DFT results

Task: estimate the DFT (r2SCAN) result for tetragonal Ag$_{20}$Bi$_{3}$F$_{32}$Ru (I$\bar{4}$, no. 82).
Answer: density 7.50 g/cm³ and cohesive energy 3.27 eV/atom